First-principles data

Within PBEsol, CaCu3PdZn2 [Fmm2] (remark: doubtful) is found to have a DOS within ~0.2 eV of E_F of 0.357 states/eV per atom. Within LDA, MnP-type NiSi (+2.25% shear strain between [001] and [010]) is found to have a DOS within ~0.2 eV of E_F of 0.281 states/eV per atom. Within vdW-DF-cx, Cd2HgSeTe2 [Imm2] is found to have a DOS within ~0.2 eV of E_F of 0.425 states/eV per atom. Within r2SCAN, TiPtNi2Si4 [Pm] (-3% uniaxial strain along [001], other dimensions held) is found to have a DOS within ~0.2 eV of E_F of 0.497 states/eV per atom, an E(ε) − E(0) of 9.462 meV per atom and a uniaxial normal stress (compression negative) of -7.316 GPa. MgSc3Au2 [P4/mmm] was studied in LDA (VWN), where its DOS within ~0.2 eV of E_F equals 0.988 states/eV per atom. Within EV93, Co5AlCu [I4mm] (+1.6% biaxial strain in the (001) plane, other dimensions held) is found to have a DOS within ~0.2 eV of E_F of 1.024 states/eV per atom, a spin polarization ratio near the Fermi energy of -68.52 % and a maximum site-projected spin moment of 1.790 μ_B. Within vdW-DF-cx, CaCuO2 [Cmmm] (+1.5% uniaxial strain along [001], other dimensions held) is found to have a DOS within ~0.2 eV of E_F of 0.265 states/eV per atom. RuCo2NiAl4 [P4/mmm] was studied in r2SCAN, where its DOS within ~0.2 eV of E_F equals 0.289 states/eV per atom, its spin polarization ratio near the Fermi energy equals 18.08 % and its maximum site-projected spin moment equals 0.616 μ_B.